{"formula": "ordered In0.6Al0.4P0.4As0.6", "sg": "Imm2", "case": "(100) facet, 6.2 Å thick film", "xc": "HISS", "computed band gap Eg [eV]": 1.17}
{"formula": "AlBPSb", "sg": "P3m1", "xc": "PET-OMAD-S (machine-learned potential)", "VRH shear modulus G [GPa]": 49.53, "Young's modulus E in the Hill approximation [GPa]": 125.0, "C11 [GPa]": 161.3, "C12 [GPa]": 57.83, "C13 [GPa]": 32.48, "C33 [GPa]": 219.4}
{"formula": "Ga4AlN3P2", "sg": "C2", "xc": "PBEsol+D3", "remark": "doubtful: it includes the strain energy of another functional's geometry", "ΔHf [eV atom⁻¹]": -0.47}
{"formula": "LuAg2O4", "sg": "I41/a", "xc": "DFT-r2SCAN", "electronic density of states near the Fermi level (within about 0.4 eV) [states/eV per atom]": 0.521}